First-principles data

HISS gives missing O atom with 2 H atoms added, near the boundary of amorphous Al2O3 on amorphous InGaZn4O7 (at a depth of 2.2 Å in amorphous InGaZn4O7 from interface 1) (remark: one site in one model; a metastable level in HSE06; the same calculation in HSE06 missed its lab check) an ε(+1/0) − E_VBM, a-InGaZn4O7 of 1.11 eV.
HSE06 gives an O vacancy near the interface of amorphous HfO2 on amorphous InGaZn4O7 (6.7 Å into the amorphous InGaZn4O7 from interface 1, at a site bonded to 2 Ga + 1 Zn) (remark: one site in one model; a metastable level; the glass itself may hold the carrier; this method missed its lab check) an ε(+1/0) − E_VBM, a-InGaZn4O7 of 1.77 eV, a trap level (+1/0) below EC of a-InGaZn4O7 of 0.70 eV, an ε(+1/0) − E_VBM, a-HfO2 of 1.46 eV and a trap level (+1/0) below EC of a-HfO2 of 4.09 eV.